{"formula": "Zn₂OSe", "sg": "I4̄2d, tetragonal", "case": "electron transport", "xc": "HSE06 + spin-orbit coupling", "Seebeck coefficient at room temperature and a carrier concentration of 1e+18 cm⁻³ [μV/K]": -259, "Seebeck coefficient at room temperature and a carrier concentration of 1e+19 cm⁻³ [μV/K]": -97, "Seebeck coefficient at room temperature and a carrier concentration of 1e+20 cm⁻³ [μV/K]": -25}
{"formula": "HfTeO₅", "sg": "C2/c, monoclinic", "xc": "r2SCAN", "theoretical energy band gap [eV]": 2.8}
{"formula": "Mg₂ZnS₃", "sg": "Cc, monoclinic", "case": "electron transport", "xc": "HSE06 + spin-orbit coupling", "(PF/τ)_max (600 K, abs(S) ≥ 100 μV/K) [×10¹⁰ W/(m K² s)]": 5.7, "(PF/τ)_max (900 K, abs(S) ≥ 100 μV/K) [×10¹⁰ W/(m K² s)]": 12}
{"formula": "β-cadmium(II) oxalate", "xc": "r2SCAN", "rms displacement of O along the a axis at 298 K [Å]": 0.120, "square root of the b-axis mean-square displacement of O at 298 K [Å]": 0.122, "root-mean-square displacement of oxygen along the c axis at 298 K [Å]": 0.128}
{"formula": "Cs₂SeBr₄Cl₂", "sg": "I4/mmm, tetragonal", "case": "T/K = 300", "xc": "r2SCAN+rVV10", "median mean free path of heat-carrying phonons [nm]": 7.0, "median heat-carrier speed [km/s]": 1.5, "median lifetime of the phonons responsible for heat conduction [ps]": 4.2}
{"formula": "dolomite-type CaCo(CO₃)₂", "xc": "HSE06", "high-frequency dielectric constant ε∞": 2.87, "optical index n": 1.69, "double refraction": 0.202, "R (below Eg)": 0.066, "electronic polarizability [Å³ per formula unit]": 9.83}
{"formula": "CuMn₂(PO₄)₃", "sg": "P1̄, triclinic", "xc": "r2SCAN+U", "average phonon frequency of the Cu atoms [1/cm]": 170, "average phonon frequency of the Mn atoms [1/cm]": 314, "average phonon frequency of the P atoms [1/cm]": 630, "average phonon frequency of the O atoms [1/cm]": 511}
{"formula": "TiOCl", "sg": "Pmmn", "case": "at 600 K", "xc": "r2SCAN+U+rVV10", "median speed of heat-carrying phonons along the lowest-κ direction [km/s]": 1.9, "τ_median of heat carriers along the axis of smallest κ [ps]": 24}
{"formula": "NiGa2CrO6", "sg": "C2/c", "case": "at 300 K", "xc": "r2SCAN+U", "cubic anharmonicity of the forces at classical thermal amplitudes as a percentage of the harmonic term": 16, "four-phonon scattering as a percentage of all scattering of heat-carrying phonons": 3, "wave-like tunneling share of κL in percent": 2}
{"formula": "Sr₂YTaO₆ (strontium yttrium tantalate)", "sg": "I4/m, tetragonal", "case": "hole transport", "xc": "r2SCAN + spin-orbit coupling", "Seebeck coefficient at room temperature and a carrier concentration of 1e+18 cm⁻³ [μV/K]": 826, "Seebeck coefficient at room temperature and a carrier concentration of 1e+19 cm⁻³ [μV/K]": 628, "Seebeck coefficient at room temperature and a carrier concentration of 1e+20 cm⁻³ [μV/K]": 429, "Seebeck coefficient at room temperature and a carrier concentration of 1e+21 cm⁻³ [μV/K]": 230}
{"formula": "Tb4PtGa12", "sg": "Im-3m", "xc": "r2SCAN", "energy of the highest-frequency phonon mode [meV]": 26}
{"formula": "TiSe₃ (titanium triselenide)", "sg": "P2₁/m, monoclinic", "case": "hole transport", "xc": "r2SCAN + spin-orbit coupling", "remark": "The undoped crystal's own electrons and holes change the coefficient by 10 μV/K or more up to 10¹⁹ per cm³ at 300 K, up to 10²⁰ at 600 K and up to 10²⁰ at 900 K, and the second set's often at heavier doping and lower temperature too. Those values, of which some even have their sign reversed, hang on the gap, and on giving electrons and holes the same relaxation time. r2SCAN usually makes a gap too narrow. HSE06 gives these bands a gap of 0.46 eV", "(PF/τ)_max (300 K, abs(S) ≥ 100 μV/K) [×10¹⁰ W/(m K² s)]": 5.2}